rhombohedral C3Ge2Si3Sn2 in R3m
functional: rev-vdW-DF2
unit cell dimension a: 3.293 angstrom
c-axis length: 53.41 angstrom
mass per unit volume: 4.995 g/cm³
mean nearest-neighbour distance: 2.111 angstrom

L11 PtCu in R-3m
functional: DFT-PBEsol
average DOS within approximately ±0.2 eV of the Fermi level: 0.423 states/eV per atom
average band velocity magnitude at E_F: 7.412 10⁵ m/s

bismuth chloride, atomically thin sheet, +1.6% in-plane uniaxial strain perpendicular to the shortest lattice vector
functional: DFT-PBE
ionization potential: 7.78 eV

tetragonal CuGe2O6Pb3 in P4mm
functional: rev-vdW-DF2
formation enthalpy: -1.08 eV/atom